## Ti3Cr2N5 [Immm], (001) slab, t_film = 21.9 Å
MS-PBEl results
net magnetic moment: 0.44 μB per atom

## SmOF (samarium oxyfluoride) [Pnma], (001) slab, t_film = 3.4 Å
DFT (PBEsol) results
net magnetic moment: 1.67 μB per atom

## MnGeTe3 [R-3]
rVV10 results
net magnetic moment: 0.68 μB per atom

## Mn2Pd3Au6 [C2/m]
DFT (PBEsol) results
net magnetic moment: 0.77 μB per atom

## HoNi2Ge2 [I4/mmm]
PBEsol+SOC results
remark: not the ground state
net magnetic moment: 0.71 μB per atom

## KSmS2 [R-3m]
LDA+U results
net magnetic moment: 1.25 μB per atom

## HNiOCl [P63mc], (11-20) slab, t_film = 8.3 Å
DFT (PBEsol) results
net magnetic moment: 0.50 μB per atom

## HfZrV2Se8 [C2/m]
HSE06+D3(BJ) results
net magnetic moment: 0.20 μB per atom

## FeCo2 [C2/m], (001) surface, 11.9 Å film
SOGGA results
net magnetic moment: 2.05 μB per atom

## Co2PtNi2 [C2/m], (001) slab, t_film = 4.0 Å
r2SCAN meta-GGA results
net magnetic moment: 1.21 μB per atom

## Mg6MnGa2, (10-10)-oriented film, film thickness ~14 Å, plane indexed on the ordered lattice, Al replacing the outermost Ga atoms
HSE12s results
net magnetic moment: 0.48 μB per atom

## FeF2 [Pbcn], (010) surface, 11.5 Å film
HSE06 hybrid DFT results
remark: not the ground state
net magnetic moment: 1.33 μB per atom

## Co2Ru4Ni6Cu3 [C2/m]
HSE06 hybrid DFT results
net magnetic moment: 0.69 μB per atom

## NdY3S6 [P21/m], (100) slab, t_film = 10.3 Å
PBEsol+SOC results
net magnetic moment: 0.30 μB per atom

## Ti2CrCN2 [Immm], (001) slab, t_film = 13.3 Å
r2SCAN+rVV10 results
net magnetic moment: 0.43 μB per atom

## SrRuFeO6 [P312], (11-20) slab, t_film = 10.1 Å
WC results
remark: doubtful
net magnetic moment: 0.25 μB per atom